DFT results

1. the reaction Hf(CH3O)(MeCp)2* → Hf(MeCp)2* + CH3O* on Hf/N-terminated HfN(100): rev-vdW-DF2 Hf-O bond length in the transition state (breaking bond) 3.56 angstrom, rigid-slab imaginary frequency at the first-order saddle point, given as a positive number 106 1/cm, total net Bader charge of the adsorbed species in the TS geometry -0.80 e, ΔE_ZPE‡ for the forward reaction -0.06 eV